Crystal, Symmetry, Case, Method, Remark, Result
crystalline InAs (F-43m) containing 6.25 S_As impurities per hundred As sites (1.1×10²¹ cm⁻³), -, "ordered doping with neutral centers, lattice parameters constrained to undoped r2SCAN+rVV10 values, excluding spin-orbit coupling", HSE06 on r2SCAN geometries, not checked against measurements, "root-mean-square matrix element for electron scattering by dopants, multiplied by the cell volume, at wavevector transfer 1.03 Å⁻¹ and 1.19 eV from the band edge 54 eV Å³"
W, Im-3m, Y on W's site at the top of the slip by 1/2[1-11] on (110), RPBE on r2SCAN geometries, not checked against measurements, "E_seg at the site nearest the fault plane, negative for binding -0.733 eV"
gas-phase reaction Al(iPr-amd)(CH3)2 → Al(iPr-amd)(CH3) + CH3, -, "iPr-amd: N,N'-diisopropylacetamidinate", r2SCAN+rVV10//PBE0-D3(BJ), not checked against measurements, enthalpy of reaction at 298 K 330.3 kJ mol⁻¹
planar fault with fault vector ≈ [0.59 -0.59 0.59] obtained by relaxing the 1/2[1 -1 1](1 2 1) APB in CsCl-type RuAl, -, -, PBEsol, not checked against measurements; it slid to another displacement vector as it relaxed, E_APB 0.927 J/m²
reaction Si2Cl6* → 2 SiCl3* on Ni-terminated δ-Ni2Si(100) (axes b < a < c), -, -, harmonic transition-state theory on RPBE//rev-vdW-DF2, "only an estimate, as no saddle converged; the reactant is unbound in this method, so this means little", "log10(k1/s⁻¹), forward step, T = 200 °C 7.0; log10(k1/s⁻¹), forward step, T = 300 °C 8.0; log10(k1/s⁻¹), forward step, T = 400 °C 8.7"
amorphous Al2O3 surface with an OH density of 7.2 nm⁻², -, "reaction O-H* + WF6 → O-WF5* + HF at a full inhibitor layer of bis(dimethylamino)dimethylsilane (bound by SiMe2(NMe2)2 + H* → SiC4H12N* + C2H7N; 1.8 per nm²), less one molecule per cell,, 1.11 nm² surface unit cell, gas-phase pressure of 10 Pa", transition-state theory on rev-vdW-DF2//r2SCAN+rVV10, not checked against measurements; one patch of a glass that a learned potential made; the slab has a lower form; with estimated vibrations, activation energy for reaction out of the adsorbed state from the Arrhenius equation at 400 °C 0.66 eV; log10(k/s⁻¹) from the adsorbed state at 400 °C 8.3; log10 of the reactive uptake coefficient at 400 °C -4.0
"bare, unpassivated (110) NiAl", -, "surface Ni atom (bonded to 6 Al and 4 Ni, and to C of the adsorbate; 0.1 Å above the adsorbate-free surface's top heavy atom; one of 2 alike) beside intact adsorbed CoCp(CO)2, θ = 1.08 nm⁻²", r2SCAN ΔSCF on r2SCAN+rVV10 geometries, "its lab check passed, but had no case like this", "binding energy Eb of the nickel 2p3/2 level with respect to the Fermi energy after calibration to one experimental line 853.32 eV; Ni 2p3/2 core-level shift with respect to the substrate line 0.45 eV; Ni 2p3/2 CLS in the initial-state approximation, relative to the substrate peak 0.45 eV; final-state term of ΔEB(Ni 2p3/2) relative to the substrate peak 0.00 eV"
CF3COOH on unpassivated RuO2(110), -, "undissociated, 0.85 molecules/nm²", r2SCAN+rVV10, "the slab's magnetism is unchecked; the slab's magnetism is probably much exaggerated; at best metastable, as a reacted form is lower in r2SCAN+rVV10", "Bader charge on the adsorbate (net, positive for electron loss) 0.05 e; work function shift upon adsorption -0.06 eV; absolute Hirshfeld spin moment of the adsorbate 0.01 μB"
Y2CoGa8, P4/mmm, after r2SCAN structural relaxation, r2SCAN + Boltzmann transport with a constant relaxation time, this method missed its lab check on Hall coefficients for a constant mean free path; so anisotropic that a polycrystal's value can lie far from the mean, "weak-field ordinary Hall coefficient at 295 K with the magnetic field along the a axis -1.87 ×10⁻¹⁰ m³/C; 295 K low-field ordinary Hall coefficient (B along c, electrons negative, holes positive) -3.42 ×10⁻¹⁰ m³/C; ordinary ⟨RH⟩ (295 K, B → 0, orientation average) -2.39 ×10⁻¹⁰ m³/C"
pristine Ru(0001), -, "reaction HfCp(NMe2)3 → Hf(C5H5)(NMe2)2* + NMe2* (HfCp(NMe2)3 = (cyclopentadienyl)tris(dimethylamido)hafnium) at a full inhibitor layer of 3-hexyne (bound by hexyne → C6H9* + ½ H2; 3.2 per nm²), less one molecule per cell,, 1.57 nm² surface unit cell, gas-phase pressure of 10 Pa", transition-state theory on r2SCAN+rVV10, "not checked against measurements; the product can fall back, so it assumes a further step that takes 1 s; with estimated vibrations", "log10(r_net / s⁻¹) per site at 150 °C, competing reactions neglected -28.5; log10(r_net / s⁻¹) per site at 250 °C, competing reactions neglected -26.9; log10(r_net / s⁻¹) per site at 350 °C, competing reactions neglected -25.9"
single Au atom on freestanding monolayer 1H-MoS2 with a V_Mo defect, -, at the minimum-energy position, r2SCAN+rVV10, -, "absolute out-of-plane displacement from the sheet mid-plane 0.01 Å; Bader effective charge of Au, positive for electron loss 0.32 e; Hirshfeld moment on Au 0.10 μB; net spin magnetization 1 μB; shortest Au–S distance d_min 2.35 Å; shortest Au–Mo distance d_min 2.83 Å"
monoclinic zirconia, -, Ni substituting for Zr (Ni_Zr), r2SCAN with HSE06 band edges, less sure for a partly filled d or f shell; the host's gap may be too narrow; this method missed its lab check, trap level Et − Ev (0/2+) 0.90 eV; trap depth Ec − Et (0/2+) 4.31 eV; trap level Et − Ev (−/0) 1.53 eV; trap depth Ec − Et (−/0) 3.68 eV; trap level Et − Ev (2−/−) 1.88 eV; trap depth Ec − Et (2−/−) 3.33 eV
Si30C10O55H30 model of organosilicate glass (SiCOH) with a methyl-to-silicon ratio of 1:3, -, "one Kr atom, diffusion bottleneck in a single cell, its center 1.52 Å from the closest atom of the guest-free glass, closest contact d(Kr–H) = 2.78 Å", rev-vdW-DF2 on r2SCAN+rVV10 geometries, not checked against measurements; the glass is a bond-switching model, "permeation barrier (highest point on the lowest-barrier path through the glass, relative to the free gas) 0.14 eV; activation energy for diffusion, from the most stable site to the top of the easiest path through the glass 0.38 eV"
monoclinic HfO2, P21/c, "N on O's site next to Si on Hf's site, charge +2, spin 1/2, on the O site with 3 Hf at a mean 2.08 Å, about C1 symmetry", PBEsol on HSE06 geometries, -, total spin-up minus spin-down population of the Hf atoms 0.01 electrons; total spin-up minus spin-down population of the N atoms 0.67 electrons; total spin-up minus spin-down population of the O atoms 0.31 electrons; total spin-up minus spin-down population of the Si atoms 0.00 electrons
low-density non-crystalline InGaZnO4 (mass density 5.24 g/cm³), -, "Zn atom (bonded to 3 O and 1 H; to 4 O without the defect; 1.73 Å from the defect) at an O vacancy holding one H (charge +1; as H on metal; the missing O was bonded to 2 Ga and 1 Zn; nearest metals Ga at 1.7 Å, Zn at 1.8 Å, Ga at 2.8 Å, Zn at 3.4 Å and Ga at 3.7 Å)", HSE06 on r2SCAN geometries, such values missed their lab check; a learned potential made the glass; the structure isn't a minimum in HSE06; includes a lasting rearrangement of the glass, C_Q (e²qQ/h) of ⁶⁷Zn 29.4 MHz
"In-Ga-Zn oxide (amorphous, 1:4:1 metal atomic ratio)", -, "Zn atom (bonded to 5 O; to 4 O without the defect; 3.94 Å from the defect) at an O vacancy holding two H (charge +2; as one H on metal and a hydroxyl; the missing O was bonded to 1 In and 2 Ga; nearest metals Ga at 1.6 Å, Ga at 2.0 Å, In at 2.6 Å, Ga at 3.2 Å and Ga at 3.3 Å)", r2SCAN, "not checked against measurements; a learned potential made the glass; without the cell's charged background, about 0.2 eV higher per unit of positive charge; with the core hole its sign may differ", "initial-state Zn 1s core-level binding energy shift relative to the Zn average in the defect-free film -0.06 eV; Zn 1s binding energy shift without final-state effects, relative to the same atom in the absence of the defect 0.00 eV"
"RuCpEt(CO)2 adsorbed on diamond(100)-(2×1), with one H on each dimer atom", -, "undissociated, 0.99 molecules/nm²", r2SCAN+rVV10, not checked against measurements, adsorption energy (negative if bound) -0.60 eV
Os, P63/mmc, "free-standing 1.19 nm thick (10-10) film, 10 atomic layers, both faces Os-terminated and cut 0.79 Å above the next layer", r2SCAN, "magnetic here, unlike the bulk, perhaps spuriously; functionals differ widely on its moments", maximum atomic magnetic moment 0.39 μB; lowest site magnetic moment (largest moment taken as positive) -0.06 μB; signed sum of atomic magnetic moments in the 10-atom cell 0.74 μB
"In-Ga-Zn oxide (amorphous, 3:1:1 metal atomic ratio)", -, "O atom (neighbours Zn at 1.99 Å (which has 4 O), In at 2.14 Å (6 O), In at 2.23 Å (6 O), In at 2.35 Å (6 O)), defect-free, melt-quenched sample 2, broadened by 1 eV, energy scale aligned to the experimental peak of ZnO", LAK with a full core hole on r2SCAN geometries, not checked against measurements; a learned potential made the glass, X-ray absorption cross-section σ at O K-edge peak 1 of 3 1.03 Mb; X-ray absorption cross-section σ at the 2nd of 3 O K-edge peaks 0.91 Mb; photoabsorption cross-section σ at the 3rd of 3 O K-edge peaks 0.58 Mb
gas-phase reaction MoH2(EtCp)2 → Mo(EtCp)2 + H2, -, -, PBE0-D3(BJ), not checked against measurements, enthalpy of reaction at 298 K 110.2 kJ mol⁻¹; entropy change on reaction at a temperature of 298 K and a pressure of 1 bar 139 J/(mol K)
interstitial Mo in porous organosilicate glass (SiCOH) (methyl:Si ratio 2:3), -, "total charge 0, sample mean over the set of cells", PBEsol on r2SCAN geometries, not checked against measurements; the glass is a bond-switching model; a saddle is unconfirmed, Em for migration 10 Å away from the lowest-energy site 2.77 eV
the aqueous oxidation of the Si-Ge bond of SiH3-GeH3 (a cluster model of SiGe) by peracetic acid, -, "3 further explicit waters, etchant at 1 mol/L, one-step oxidation", PBE0-D3(BJ)/SMD//B3LYP-D4, this method missed its lab check; ωB97M-V's barriers for Ge and SiGe are far above those from measured etch rates, ΔG‡ at 25 °C (maximum rise in G from the reactants or any prior minimum) 100.8 kJ mol⁻¹; log10 of the pseudo-first-order Eyring rate constant per bond in s⁻¹ at 25 °C and 1 mol/L etchant -4.9
the gas-phase dissociative electron attachment e⁻ + GeCl2(OiPr) → GeCl(OiPr) + Cl⁻, -, -, B2GP-PLYP-D3(BJ)//ωB97X-D3(BJ), not checked against measurements, thermochemical threshold at 0 K -1.69 eV
"amorphous WO3 slab with a surface OH density of 4.1 per nm², modeling the native oxide on tungsten", -, "reaction [C2H3O2]* + Ru(EtCp)2 → EtCp* + [C2H3O2]Ru(EtCp) (Ru(EtCp)2 = bis(ethylcyclopentadienyl)ruthenium) at a full inhibitor layer of acetic acid (bound by AcOH + OH* → C2H3O2* + H2O; 3.4 per nm²), less one molecule per cell,, surface cell area 1.46 nm²", r2SCAN+rVV10, "not checked against measurements; a higher saddle may lie on the way; an inhibitor lifts off the surface, over an unknown barrier; from a constrained structure, not a true saddle; its electronic state is in doubt; may be too low, as electrons probably enter the slab's coarsely sampled conduction band; one patch of a glass that a learned potential made", energy barrier with respect to the adsorbed state 2.38 eV